First-principles data

r²SCANh run on tetragonal FrCsAt2 (No. 123) finished: calculated band gap = 3.82 eV
r2SCAN run on tetragonal CsK2Au3 (No. 123), in the CsRb2Au3 lattice finished: calculated band gap = 0.53 eV
LDA run on orthorhombic ordered Cs0.5Rb0.5O (No. 20) finished: calculated band gap = 1.78 eV
r2SCAN run on tetragonal AlMo7 (No. 123) finished: calculated band gap = 0.00 eV